Simulation summary

Within r2SCAN+rVV10, SrIn<sub>2</sub>As<sub>2</sub> (space group P6<sub>3</sub>/mmc, no. 194) is found to have a shear modulus of 33 GPa and a Young's modulus of 82 GPa.
Within r²SCAN, ScIr<sub>3</sub>B<sub>4</sub> (space group P6<sub>3</sub>/m, no. 176) is found to have a shear modulus of 115 GPa and a Young's modulus of 302 GPa.
Within r²SCAN, BaLa2Hg6 (space group P6/mmm) is found to have a shear modulus of 17 GPa and a Young's modulus of 45 GPa.
In the lab, BaTiO3 (P4mm) shows a Young's modulus of 110 GPa (298 K, poled ceramic). In the lab, BaTiO3 (tetragonal, P4mm) shows a shear modulus of 67 GPa (293 K, polycrystal average from single-crystal data). Within r²SCAN, barium titanium oxide (BaTiO<sub>3</sub>) (space group P4<sub>1</sub>, no. 76) is found to have a shear modulus of 54 GPa and a Young's modulus of 140 GPa.
Within r²SCAN, Gd<sub>2</sub>PbGe<sub>2</sub> (space group P4/mbm, no. 127) is found to have a shear modulus of 16 GPa and a Young's modulus of 46 GPa.
Within r²SCAN, EuPdSi (space group I41md) is found to have a shear modulus of 30 GPa and a Young's modulus of 81 GPa.
Li3Yb3BiSb2 (space group P-62m) was studied in r²SCAN, where its shear modulus equals 32.3 GPa and its Young's modulus equals 76 GPa.
Within r²SCAN, Eu<sub>2</sub>Pd<sub>4</sub>Pt<sub>2</sub>B (space group Imm2, no. 44) is found to have a shear modulus of 43 GPa and a Young's modulus of 117 GPa.
YbMgS2 (space group R-3m) was studied in r²SCAN, where its shear modulus equals 48 GPa and its Young's modulus equals 117 GPa.
Within r2SCAN+rVV10, Hg2GeTe4 (space group I-42m) is found to have a shear modulus of 12 GPa and a Young's modulus of 31 GPa.
Within r²SCAN, CsNaZrSe<sub>3</sub> (space group Cmcm, no. 63) is found to have a shear modulus of 14 GPa and a Young's modulus of 34 GPa.
In experiments on CaCO3 (Pnma), the shear modulus is 39 GPa (aragonite) and the Young's modulus is 92.6 GPa (aragonite). aragonite calcium carbonate (space group Pnma, no. 62) was studied in r²SCAN, where its shear modulus equals 39 GPa and its Young's modulus equals 99 GPa.
Within r²SCAN, OsIrB2 (space group Imm2) is found to have a shear modulus of 157.4 GPa and a Young's modulus of 411 GPa.
Within r2SCAN+rVV10, strontium metavanadate (SrV<sub>2</sub>O<sub>6</sub>) (space group Cmce, no. 64) (spin-restricted) is found to have a shear modulus of 17.3 GPa and a Young's modulus of 40.9 GPa.
Within r²SCAN, SrAgSn (space group P-6m2, no. 187) is found to have a shear modulus of 28 GPa and a Young's modulus of 69 GPa.
Li<sub>2</sub>CdGe (space group P6<sub>3</sub>/mmc, no. 194) was studied in r²SCAN, where its shear modulus equals 28.9 GPa and its Young's modulus equals 70 GPa.